Computed values

Within PET-OMat-S (machine-learned potential), Ta$_{2}$CrC$_{3}$ (space group P$\bar{3}$m1, #164) is found to have a K$_{0}$ of 255 GPa.